rock salt BaS (Fm-3m), +2% uniaxial strain along [110] by PW91 -> min. optical phonon freq. at Γ (imag. as negative) 131.2 cm^-1